DFT results

Within r2SCAN+rVV10, the band of the antisymmetric Hf-Cl stretch of Cl bonded to Hf (2 modes per cell) at the reacting site after the step Si-H* + HfCl4 → Si-HfCl3* + HCl on dimerized Si(100) slab (2×1 reconstruction, one terminal H per dimer atom) (1.2 nm² cell) (remark: the product may have lower forms) is found to have a harmonic wavenumber (intensity-weighted mean) of 395 cm-1.
The band of the Si-O stretch of OH bonded to Si (mixed with the motion of the slab's own bonds; the higher in wavenumber of 2 such; one mode per cell) at the reacting site after the step O-H* + SiMe2(NMe2)2 → O-SiMe(NMe2)2* + CH4 on (101)-oriented alpha-cristobalite SiO$_2$ with 4.9 Q3 Si-OH surface sites per nm² (1.6 nm² cell) was studied in rev-vdW-DF2 (remark: such values missed their lab check in r2SCAN+rVV10; the product may have lower forms), where its harmonic wavenumber equals 929 cm-1.
Within r2SCAN, the complex formed by Si on the Hf site and Y on the Hf site in monoclinic HfO$_2$ (charge -1, C1 symmetry, local vibrational mode: the highest of 3, mainly a stretch of O-Si) (remark: its lab check passed, but had no case like this; the structure may be metastable in r2SCAN) is found to have a harmonic wavenumber of 929 cm-1, a harmonic wavenumber (³⁰Si in place of ²⁸Si at the defect's Si) of 918 cm-1 and a harmonic wavenumber (¹⁸O in place of ¹⁶O at an O 1.63 Å from the defect's Si) of 894 cm-1.
Within PBEsol, the band of the N-C stretch of CH3 bonded to N (the 3rd highest in wavenumber of 3 such; 2 modes per cell) at the reacting site after the step N-H* + Hf(NEtMe)4 → N-Hf(NEtMe)3* + HNEtMe on (10$\bar{1}$0) face of AlN whose topmost Al atoms each carry one NH$_2$ and whose topmost N atoms each carry one H (0.9 nm² cell) (remark: the product may have lower forms) is found to have a harmonic wavenumber (intensity-weighted mean) of 987 cm-1.
The complex formed by B on the Si site and the F interstitial in 4H-SiC (4H polytype, charge 0, Cs symmetry, local vibrational mode: the highest of 4) was studied in RPBE at r2SCAN's lattice (remark: the structure may be metastable in r2SCAN; may lie within the host's longitudinal optical band), where its harmonic wavenumber equals 950 cm-1.
The complex formed by B on the Ga site and a vacant Ga site in GaN (charge -3, C1 symmetry, local vibrational mode: the 3rd highest of 6 found about its light atoms, in a phonon gap) was studied in r2SCAN (remark: its lab check passed, but had no case like this; the defect has a further local mode, which wasn't calculated; further local modes may be missing), where its harmonic wavenumber equals 486 cm-1 and its harmonic wavenumber (¹⁰B in place of ¹¹B at the defect's B) equals 496 cm-1.
Within r2SCAN, C on Si's site next to Mg on Si's site in beta-Si3N4 [P63/m] (charge 0, C1 symmetry, local vibrational mode: the 4th highest of 4 found about its light atoms, mostly of atoms other than the defect's C, in a phonon gap) (remark: its lab check passed, but had no case like this; further local modes may be missing; may lie within the host's longitudinal optical band) is found to have a harmonic wavenumber of 769 cm-1 and a harmonic wavenumber (¹³C in place of ¹²C at the defect's C) of 768 cm-1.
The complex formed by the H interstitial and the H interstitial in 2H-WS$_2$ [P6$_3$/mmc] (2H polytype, at the measured lattice, charge 0, C2h symmetry, local vibrational mode: the 2nd highest of 5, mainly a rattling of the whole H2 molecule) was studied in HSE06, where its harmonic wavenumber equals 739 cm-1.
Within r2SCAN+rVV10, the band of the O-H stretch of OH bonded to two Al (the higher in wavenumber of 2 such; 3 modes per cell) at the reacting site before the step O-H* + MoF6 → O-MoF5* + HF on hydroxylated α-Al2O3(0001), with 15.3 bridging OH per nm² (1.4 nm² cell) (remark: such values missed their lab check in r2SCAN+rVV10) is found to have a harmonic wavenumber (intensity-weighted mean) of 3865 cm-1, an anharmonic wavenumber (Morse estimate) of 3678 cm-1 and a harmonic wavenumber with D in place of H of 2813 cm-1.
The band of the scissor of AsH2 bonded to Si (one mode per cell) at the reacting site after the step AsH3(g) → AsH2* + H* (at the two atoms of one dimer (bare Si and bare Si)) on clean Si0.5Ge0.5(001)-2×1 (2.5 nm² cell) was studied in PBEsol (remark: the product may have lower forms), where its harmonic wavenumber equals 926 cm-1.
The band of the antisymmetric C-H stretch of CH3 bonded to N (2 modes per cell) at the reacting site after the step Ge-H* + SiMe3(NMe2) → Ge-NMe2* + SiHMe3 on Ge(100)-(2×1), with one H on each dimer atom (1.3 nm² cell) was studied in r2SCAN+rVV10 (remark: the product may have lower forms), where its harmonic wavenumber (intensity-weighted mean) equals 3065 cm-1, its anharmonic wavenumber (Morse estimate) equals 2934 cm-1 and its harmonic wavenumber with D in place of H equals 2270 cm-1.